Simulation summary

Fe1 Ru5 Si4 in P4/mmm was studied in DFT (r2SCAN) (remark: not the ground state), where its DOS spin polarization near EF equals -5.90 %, its GH equals 105.5 GPa, its Young's modulus (Voigt–Reuss–Hill average) equals 279.9 GPa, its elastic stiffness coefficient c11 equals 494.4 GPa, its elastic stiffness coefficient c12 equals 153.4 GPa and its elastic stiffness coefficient c13 equals 163.7 GPa.